Computed values

Compound & Symmetry & Case & Method & Remark & Result \\
\hline
BaCO$_{3}$ & R3m, #160 & +0.5% (0001) biaxial strain & WC & - & strain energy 0.221 meV per atom; mean biaxial stress (tension positive) 0.473 GPa \\
Ruddlesden–Popper Sr$_{3}$Ti$_{2}$O$_{7}$ & I4/mmm, #139 & +0.8% (001) biaxial strain & MACE-MPA-0 (machine-learned potential) & - & strain energy 1.379 meV per atom; mean biaxial stress (tension positive) 2.039 GPa \\
stannite Cu$_{2}$HgSnSe$_{4}$ & - & ε_[110] = +0.5%, uniaxial & SevenNet-l3i5+D3(BJ) (machine-learned potential) & - & strain energy 0.087 meV per atom; σ (uniaxial, tension positive) 0.230 GPa \\
CsKNa$_{2}$Te$_{2}$ & P4mm, #99 & (110) in-plane biaxial strain of +2.4%, no out-of-plane cell relaxation & PET-OMat-S (machine-learned potential) & - & strain energy 4.484 meV per atom; mean biaxial stress (tension positive) 0.713 GPa \\
Li$_{4}$Cl$_{3}$Br & Pm$\bar{3}$m, #221 & +1.2% (001) biaxial strain & PBEsol & - & strain energy 0.971 meV per atom; mean biaxial stress (tension positive) 0.732 GPa \\
Ruddlesden-Popper Ba$_{2}$SnO$_{4}$ & I4/mmm, #139 & +1% [001] uniaxial strain, lateral dimensions fixed & rigid-ion Morse (force field) & - & strain energy 0.907 meV per atom; σ (uniaxial, tension positive) 1.733 GPa \\
chalcopyrite AgInSe$_{2}$ & - & +1.5% (110) biaxial strain & PBEsol & - & strain energy 2.898 meV per atom; mean biaxial stress (tension positive) 1.136 GPa \\
Ta$_{5}$Ru & C2/m, #12 & ε_[010] = -3%, uniaxial & PET-OMat-S (machine-learned potential) & - & strain energy 8.915 meV per atom; σ (uniaxial, tension positive) -5.490 GPa \\
BiTeF & P3m1, #156 & ε_[11$\bar{2}$0] = -0.8%, uniaxial & r²SCAN+D3(BJ)-ATM+SOC & - & strain energy 0.313 meV per atom; σ (uniaxial, tension positive) -0.498 GPa \\
Cu3Au-type Pt$_{3}$Sn & - & (001) in-plane biaxial strain of +2%, no out-of-plane cell relaxation & PET-OMat-S (machine-learned potential) & - & strain energy 16.24 meV per atom; mean biaxial stress (tension positive) 7.227 GPa \\
rock-salt ZnSe & - & (001) in-plane biaxial strain of +3%, no out-of-plane cell relaxation & PET-OMat-S (machine-learned potential) & - & strain energy 16.34 meV per atom; mean biaxial stress (tension positive) 3.729 GPa \\
Ba$_{3}$CaSe$_{4}$ & P4/mmm, #123 & -4.5% [110] uniaxial strain, lateral dimensions fixed & PBEsol & - & strain energy 24.60 meV per atom; σ (uniaxial, tension positive) -5.859 GPa \\
ZrNiCuAl & F$\bar{4}$3m, #216 & -0.75% (001) biaxial strain & MACE-MPA-0 (machine-learned potential) & - & strain energy 0.795 meV per atom; mean biaxial stress (tension positive) -1.141 GPa \\
Rb$_{2}$TeO$_{2}$F$_{4}$ & I4/m, #87 & ε_[001] = -2.4%, uniaxial & r2SCAN & - & strain energy 0.471 meV per atom; σ (uniaxial, tension positive) -0.307 GPa \\
Si2GeSn & R3m & +1.6% biaxial strain in the (0001) plane & PET-MAD-S 1.6 (machine-learned potential) & - & strain energy 5.317 meV per atom; mean biaxial stress (tension positive) 2.156 GPa \\
chalcopyrite CdGeP2 & I-42d & -1% biaxial strain in the (001) plane & LDA & - & strain energy 1.559 meV per atom; mean biaxial stress (tension positive) -1.089 GPa \\
TlSe-type InGaTe$_{2}$ & - & +1% (110) biaxial strain & r2SCAN & - & strain energy 1.072 meV per atom; mean biaxial stress (tension positive) 0.548 GPa \\
Ni$_{3}$Sn$_{4}$ & C2/m, #12 & strained +2.4% in shear between [010] and [100] & PET-OMat-S (machine-learned potential) & - & strain energy 1.372 meV per atom; τ 1.012 GPa \\
wurtzite ZnO & P63mc & +6.75% shear strain between [0001] and [1-100] & SCAN+rVV10 & - & strain energy 5.913 meV per atom; τ 2.643 GPa \\
H$_{2}$HgNCl & Pmma, #51 & +1% [010] uniaxial strain, lateral dimensions fixed & rVV10 & - & strain energy 0.223 meV per atom; σ (uniaxial, tension positive) 0.460 GPa \\
Sr2Li2HfSe5 & C2/m & -0.5% biaxial strain in the (001) plane & BEEF-vdW & doubtful: the cell may not be fully relaxed & strain energy 0.547 meV per atom \\
MgIn$_{2}$GeN$_{4}$ & I$\bar{4}$2m, #121 & -1.5% (100) biaxial strain & r2SCAN & - & strain energy 3.778 meV per atom; mean biaxial stress (tension positive) -3.024 GPa \\
MgSeO4 & I-4 & +1.5% biaxial strain in the (001) plane, other dimensions held & PBEsol & - & strain energy 0.714 meV per atom; mean biaxial stress (tension positive) 0.401 GPa \\
La$_{2}$TiNbGe$_{2}$ & P$\bar{4}$m2, #115 & (001) in-plane biaxial strain of +2%, no out-of-plane cell relaxation & MACE-MPA-0 (machine-learned potential) & - & strain energy 8.424 meV per atom; mean biaxial stress (tension positive) 2.842 GPa \\
chalcopyrite GaAlP$_{2}$ & - & -1.5% (001) biaxial strain & PBEsol & - & strain energy 4.097 meV per atom; mean biaxial stress (tension positive) -2.103 GPa \\
CdI2-type NiO$_{2}$ & - & strained +1.5% in shear between [11$\bar{2}$0] and [0001] & rVV10 & doubtful: it relaxed to a cell whose proportions differ from the given one's by over 8% & strain energy 0.084 meV per atom; τ 0.179 GPa \\
In2Ga2As3Sb & P3m1 & -0.5% biaxial strain in the (0001) plane & rev-vdW-DF2 & - & strain energy 0.509 meV per atom; mean biaxial stress (tension positive) -0.556 GPa \\
B$_{2}$PAs & P$\bar{4}$m2, #115 & strained +3% in shear between [100] and [001] & GFN1-xTB (tight binding) & - & strain energy 5.463 meV per atom; τ 4.656 GPa \\
CsK$_{3}$H$_{4}$ & I4/mmm, #139 & +0.8% (001) biaxial strain & PBEsol & - & strain energy 0.305 meV per atom; mean biaxial stress (tension positive) 0.243 GPa \\
wurtzite BN & - & (11$\bar{2}$0) in-plane biaxial strain of +1%, no out-of-plane cell relaxation & r²SCAN+D3(BJ) & - & strain energy 3.667 meV per atom; mean biaxial stress (tension positive) 10.44 GPa \\
CuAu-ordered GaAlAs2 & P-4m2 & -1.5% biaxial strain in the (100) plane & PET-OMat-S (machine-learned potential) & - & strain energy 4.549 meV per atom; mean biaxial stress (tension positive) -2.080 GPa \\
RuRhPtAl$_{3}$ & Amm2, #38 & -3% (001) biaxial strain & PET-OMAD-S (machine-learned potential) & - & strain energy 28.78 meV per atom; mean biaxial stress (tension positive) -12.30 GPa \\